DFT results

When RaAcPt2 in P2_1/m is calculated with isotropic Eliashberg theory in r2SCAN, the Tc obtained from the isotropic Eliashberg equations with the r²SCAN functional is 0.0 K.
We ran r2SCAN+rVV10 on Rb2LiVO4 in Cmc2_1 and found that its E_f is -2.47 eV atom⁻¹.
When lanthanum diselenide in P4/nmm is calculated with r2SCAN+rVV10, the magnetization M is 0.00 μ_B/atom.
We ran r²SCAN on VCuBe4 in P-3m1 and found that its theoretical electronic band gap is 0.00 eV.
We ran r2SCAN+rVV10 on SrMn2P2 in P-3m1 and found that its E_f is -0.98 eV atom⁻¹.
When LiLuO2 in I41/amd is calculated with r²SCAN, the high-frequency dielectric constant is 3.65, the wavenumber of the softest optical phonon is 76 cm^-1, the highest optical phonon frequency for q → 0 including the nonanalytic term is 682 cm^-1 and the frequency ω for in-phase motion of lithium and its periodic copies is 297 cm^-1.
When sodium thioarsenate in Pmn2_1 is calculated with r²SCAN, the ρ is 2.36 g cm⁻³ and the E_coh is 3.14 eV atom⁻¹.
We ran r2SCAN+rVV10, at 0 K, by one route on H3OF in Cc and found that its Ps is 40.9 μC/cm².